DFT results

ordered Ba0.25Ca0.75S (#65) by PBEsol -> hole eff. mass (directional harmonic avg.) 0.499 m₀, arithmetic mean of the Voigt and Reuss shear moduli 35.17 GPa, VRH-averaged elastic modulus E 87.37 GPa, Poisson's ratio (Voigt–Reuss–Hill average) 0.242, longitudinal wave speed c_L in a polycrystal 5.669 km s⁻¹
F10GeIn2Pb (#5) by PBEsol+D3(BJ) -> electron effective mass 0.61 m₀
C16H8Br2As2O2 (#14) by MACE-MPA-0+D3(BJ) (machine-learned potential) (remark: doubtful: the cells may differ in a second way, such as a distortion that only some of them made, so their differences needn't come from the stated change) -> ΔE_f -0.10 eV atom⁻¹
calcium metaborate (CaB2O4) (#66) by PBEsol (remark: without LO-TO splitting) -> highest-frequency Γ mode without LO–TO splitting 1236 cm-1
CIn2Pb (#194) by LDA -> atomic volume 19.9 A^3/atom
FeMnTi2 (#225) by PBEsol -> density of states N(E) averaged over approximately E_F ± 0.4 eV 0.869 states/eV per atom, spin polarisation of the electronic states near the Fermi level -22.71 %, maximum local spin moment 0.389 Bohr magnetons, magnetocrystalline anisotropy energy (positive for an easy axis) 0.000 meV per atom, magnetocrystalline anisotropy energy density (positive for an easy axis) 0.000 MJ/m³, element-resolved orbital moment for the most magnetic element 0.012 Bohr magnetons
ordered Sc3P2Se0.5S0.5 (#5), cell parameters taken from Sc6As4SeS by PBEsol -> computed E_gap 0.00 eV
Cu2Rh2TaW (#44) by PBEsol -> ΔE_f 0.03 eV atom⁻¹
Ag2CoCu (#123) by rSCAN -> density of states N(E) averaged over approximately E_F ± 0.2 eV 0.389 states/eV per atom, maximum local spin moment 2.054 Bohr magnetons
CoCu7 (#139) by PET-OMat-S (machine-learned potential) -> arithmetic mean of the Voigt and Reuss shear moduli 53.03 GPa, VRH-averaged elastic modulus E 142.0 GPa, maximum phonon frequency at Γ (simulation cell) 260.1 cm-1, Poisson's ratio (Voigt–Reuss–Hill average) 0.339, longitudinal wave speed c_L in a polycrystal 4.929 km s⁻¹, polycrystalline transverse sound velocity 2.432 km s⁻¹
Cl2I2K2Mg (#139) by optB88-vdW -> electron effective mass 0.46 m₀
LuO9Sc2Y3 (#156), cell parameters taken from La3LuSc2O9 by HSE06 -> computed E_gap 4.61 eV
Cd2HgSSe2 (#164) by r2SCAN+rVV10 -> atomic volume 22.1 A^3/atom
As4CaCu4MgSr2 (#12) by PBEsol -> atomic volume 19.7 A^3/atom
AlMnNbPt (#216) by r2SCAN -> D_calc 9.899 g/cm3, average nearest-neighbour interatomic distance 2.721 angstrom, lattice parameter a 6.285 angstrom, average of the 8 shortest interatomic distances from the Pt site 2.721 angstrom
Br5ClHfRb2 (#107) by B3LYP -> computed E_g^dir 4.737 eV
KLaZrSnO6 (I-4) by HSE06 -> computed E_gap 5.59 eV
Re3SSe5 (#8) by rev-vdW-DF2 -> computed E_gap 0.00 eV
ordered In0.5Ga0.5As (#65) by PET-MAD-S 1.6 (machine-learned potential) -> atomic volume 20.8 A^3/atom
As2La2O2PdZn (#115) by LAK (remark: doubtful: it includes the strain energy of another functional's geometry) -> ΔE_f -2.03 eV atom⁻¹
Mn2NZn2 (#123), cell parameters taken from Mn2Cu2N by PBEsol+DMFT -> largest paramagnetic-state d-shell local moment at long times 3.265 Bohr magnetons, largest instantaneous d-shell magnetic moment 3.425 Bohr magnetons
Ba5Hf4Se13 (I4/mmm) by MACE-MPA-0 (machine-learned potential) -> bulk modulus B 51 GPa
B2Pt3Yb (#191) by r2SCAN (remark: doubtful: two programs disagree under PBEsol) -> atomic volume 13.8 A^3/atom
SnF4 (C2/c) by PBEsol+D3(BJ) -> hole eff. mass (directional harmonic avg.) 1.473 m₀